DFT results

| Crystal | Space group | Case | experimental value | Method | Remark | Result |
|---|---|---|---|---|---|---|
| WSi2C3 | #44 | (010) slab, thickness t = 19.1 Å | - | BLYP | - | density of states N(E) averaged over approximately EF ± 0.2 eV 0.311 states/eV per atom |
| Ag2SnTe3 | #9 | neutral silver monovacancy (site 1 of 2), vs. pure elements, 36 atoms/cell | - | PBEsol | - | formation energy E_f 0.47 eV |
| SrZnO2 | #152 | fluorine dopant on an oxygen site, substitution level 1/18 | - | vdW-DF2 | doubtful: it includes the strain energy of another functional's geometry | substitution energy E_sub 0.00 eV |
| BaAgZn2 | #166 | neutral interstitial boron atom, calculated in a cell of 32 atoms | - | r2SCAN | - | maximum host-atom displacement Δr_max 1.102 angstrom |
| Li4CuNCl2 | #71 | - | - | PET-MAD-S 1.6+D3(BJ) (machine-learned potential) | - | bulk modulus 42 GPa |
| WN | #221 | - | WN (δ, WC-type, P-6m2): formation enthalpy -24.5 kJ/mol (298 K) | HSE06 | doubtful: it includes the strain energy of another functional's geometry | ΔEf -0.36 eV atom⁻¹ |
| InSbS | #12 | nanosheet, N = 4 layers | - | HSE06+D3 | - | calculated band gap 1.77 eV |
| Cd2OSe | Cmc21 | (100) surface, 7.5 Å film | - | r2SCAN+D3(BJ)-ATM | doubtful: it includes the strain energy of another functional's geometry | surface formation energy 0.49 J/m^2 |
| Nb2Pd2SiGe | Pmn21 | - | - | MS1 | doubtful: it includes the strain energy of another functional's geometry | excess enthalpy over a mechanical mixture of Pnma NbPdSi and Pnma NbPdGe 1.687 meV/atom |
| Ca3BSbO3 | #194 | - | - | vdW-DF3-opt1 | - | calculated largest energy gap near the Fermi level 2.199 eV; calculated energy of the lowest unoccupied state relative to the highest occupied state 2.199 eV |
| Lu2AlNbO7 | #8 | neutral oxygen monovacancy (site 4 of 5), vs. pure elements, 33 atoms/cell | - | PBEsol | - | formation energy E_f 6.01 eV |
| Ca3Pt4Ga2 | #12 | - | - | PBEsol | - | lowest optical phonon frequency at Γ (imaginary shown as negative) 53.84 cm^-1 |
| 6H-ZnS | P63mc | Zr substituting for Zn (site 3 of 3), 1 in 18 | - | EV93 | doubtful | total magnetization of the cell 2.006 μ_B; largest single-site spin moment (m_max) 1.188 μ_B |
| Ca3HfPd4 | #123 | neutral interstitial carbon atom, calculated in a cell of 32 atoms | - | r2SCAN | - | density of states N(E) averaged over approximately EF ± 0.4 eV 0.452 states/eV per atom |
| Mg2La3Ga9 | C2/m | neutral Mg interstitial, 28-atom cell | - | r2SCAN+SOC | - | density of states N(E) averaged over approximately EF ± 0.4 eV 0.301 states/eV per atom |
| Au4Sn2Bi3 | #12 | (110) slab, thickness t = 7.9 Å | - | vdW-DF-cx | - | work function Φ 4.42 eV |